Calculated properties

Crystal	Space group	Method	Net moment [μB per atom]
monoclinic CaAgMnF6	No. 15	r2SCAN	0.45
monoclinic Co2ZnNb2O8	No. 15	PBE+U	0.00